DFT results

[r²SCAN+rVV10 with HSE06 band edges] InP, Ta_In, in the growth that favours it most: formation energy at the VBM for charge state +2 = 1.36 eV, formation energy at the VBM for charge state +1 = 1.93 eV, formation energy at the VBM for charge state 0 = 2.84 eV, formation energy at the VBM for charge state -1 = 4.78 eV
[r²SCAN+U] Ge2MoO6 (C2/c, No. 15), (100)-oriented surface, terminated by half a layer of O, with Ge, half a layer of O and O beneath, from the bulk band edges: E_vac − E_VBM = 6.83 eV
[r²SCAN+U] MgFeF4 (Cmmm, No. 65), (100)-oriented surface, F-terminated, with MgFeF2 beneath: local magnetic moment of the topmost Fe atoms = 3.42 μB
[r²SCAN+rVV10 with HSE06 band edges] PtO2 (P63mc), interstitial H, in equilibrium with the phases into which the crystal would decompose: formation energy with the Fermi level at midgap = 1.02 eV